DFT results

Cd4SnGe3As8 (space group C2) was studied in PBEsol, where its average volume per atom equals 25.7 Å3/atom. Within r2SCAN+SOC, neutral interstitial Te in Y6Sb2As3Te (space group P-1, triclinic) (36-atom host supercell) is found to have an electronic DOS in a window of about ±0.4 eV centered on the Fermi energy of 0.223 states/eV per atom. A substitutional Zn impurity at the Al site (site 1 of 6) in ordered AlAs0.5Sb0.5 (space group Pm, monoclinic) (on 1 of 12 sublattice sites) was studied in PBEsol, where its ΔE_sub equals 0.61 eV. Within r²SCAN, the (110) facet of Ba2MgBi2 intermetallic (space group Cmc21, orthorhombic) (19.2 Å slab) is found to have an IP of 2.85 eV. Within PBEsol+DMFT, a neutral Cr-on-P antisite (6-fold site) in MgCr6P4 (magnesium chromium phosphide) (space group P-6m2, hexagonal) (33-atom host supercell) is found to have a maximum long-time d-shell magnetic moment in the paramagnetic phase of 0.688 μ_B and a largest instantaneous d-shell moment m_inst of 2.061 μ_B. Within r²SCAN, NaBa4Ta3O12 (sodium barium tantalum oxide) (space group Im-3m, cubic) is found to have an electron band mass of 0.83 m0. Within SevenNet-0 (machine-learned potential), CsBeF3 (space group P212121) is found to have a ΔHf of -3.14 eV/atom. A substitutional Mo impurity at the Pt site in Pt2Al3 intermetallic (space group P-3m1, trigonal) (on 1 of 18 sublattice sites) was studied in r²SCAN (remark: doubtful), where its ΔE_sub equals 4.05 eV.